Computed values

Calculations on CuNbGeSi (P4/nmm) with r2SCAN yield a Cu quadrupolar coupling constant CQ (absolute value) of 13.1 MHz, a highest NQR transition frequency for Cu of 6.57 MHz, an EFG Vzz (Ge) of 10.8 ×10²¹ V/m², an electric field gradient asymmetry η at the germanium nucleus of 0.00, a Ge quadrupolar coupling constant CQ (absolute value) of 51.4 MHz and a highest NQR transition frequency for Ge of 8.56 MHz.